Simulation summary

## parallel-stacked bilayer BN (Ab Bc registry), biaxial strain of +1%, stacking sequence read from the bottom up, capital letters denote anions
rev-vdW-DF2 results
remark: not checked against measurements
E_VBM − E_vac (top side): -5.934 eV
energy of the conduction band bottom with the top-side vacuum level set to zero: -1.541 eV